r2SCAN+rVV10 predicts that a 4-atom Rh cluster on Ru(0001), with a quarter layer of O in hcp hollows (2×2) (unreacted with the surface) (remark: this method missed its lab check; a larger cell may hold a lower, longer shape; rests on an intact structure that is metastable against reacting with the surface; the slab's magnetism may be an artefact) has an energy of the heaped or upright form less the flat-lying form of 0.89 eV.
a collision-limit estimate on ωB97M(2)//PBE0-D3(BJ) gives the gas-phase reaction Ru(hfac)2(CO)2 → Ru(hfac)(CO)2 + hfac (hfac: hexafluoroacetylacetonato) (remark: not checked against measurements) a log10 of an upper bound on the high-pressure rate constant in s⁻¹ at 200 °C of -17.7, a log10 of an upper bound on the high-pressure rate constant in s⁻¹ at 300 °C of -10.7 and a log10 of an upper bound on the high-pressure rate constant in s⁻¹ at 400 °C of -5.8.
RPBE//r2SCAN+rVV10 predicts that the reaction Mg* + Cl* + Hacnac(g) → Mg(acnac)* + HCl(g) (acnac = 4-iminopent-2-en-2-olate) at a top Mg atom (originally bonded to 5 Cl) on MgCl2(10-14) (1.56 nm² cell) (remark: not checked against measurements) has a ΔE_uptake of the ligand of 0.56 eV.
r2SCAN+rVV10//rev-vdW-DF2 gives CH₃C(CH₂)N(ads) → CH₂C(CH₂)N(ads) + H(ads) on Si-terminated TaSi₂(101̄2) (remark: not checked against measurements; the surface itself rearranges) a reaction energy at infinite separation of the adsorbed species of 0.35 eV.
transition-state theory on optB88-vdW//r2SCAN+rVV10 gives the reaction [C2H5S2]* + MoO2Cl2 → Cl* + [C2H5S2]MoO2Cl at a full inhibitor layer of 1,2-ethanedithiol (bound by ethanedithiol + OH* → C2H5S2* + H2O; 2.7 per nm²), less one molecule per cell, on a-Al₂O₃ slab with 7.2 surface OH per nm² (1.11 nm² cell, gas at 10 Pa) (remark: not checked against measurements; one patch of a glass that a learned potential made; the slab has a lower form; with estimated vibrations) an Arrhenius activation energy of the reaction from the adsorbed state at 400 °C of 0.86 eV, a log10 k_fwd (k_fwd in s⁻¹, adsorbed reactant) at 400 °C of 6.9, a log k_b (base 10, backward reaction, s⁻¹) at 400 °C of 8.3, an Arrhenius activation energy of the gaseous product's desorption step, 400 °C of 1.15 eV, a log10 k_des (k_des in s⁻¹) for the gaseous product at 400 °C of 11.5 and a log10 of the reactive sticking coefficient at 400 °C of -0.6.
PBEsol on r2SCAN geometries predicts that one impact of a neutral 15 eV He atom on clean W(100) surface (incident along the normal, on a line that passes 1.18 Å from W at the top and 1.37 Å from W 1.5 Å below the top, slab at 0 K, at the moment of the greatest force on the projectile) (remark: not checked against measurements; one trajectory, not a mean) has a PE vs. resting slab + distant projectile of 10.41 eV.
HSE06 on r2SCAN geometries gives an In atom (bonded to 5 O; 2.48 Å from the defect) at an O vacancy (charge +2; the missing O was bonded to 3 In and 1 Zn; nearest metals In at 2.4 Å, In at 2.4 Å, In at 2.5 Å, Zn at 2.5 Å and Zn at 3.2 Å) in amorphous 4:1:1 indium-gallium-zinc oxide (remark: such values missed their lab check, which had only other elements; a learned potential made the glass) a ¹¹⁵In NQCC (C_Q) of 476 MHz.
DFT (r2SCAN) predicts that C (carbon) (Fd3̄m, No. 227) (in tension along [210], other stresses relaxed) has a volume change at 1% tensile strain of 0.9 %, a volume change at 2.5% tensile strain of 2.2 %, a volume change at 5% tensile strain of 4.4 %, a volume change at 7.5% tensile strain of 6.6 %, a volume change at 10% tensile strain of 8.9 % and a volume change at 12.5% tensile strain of 11.2 %.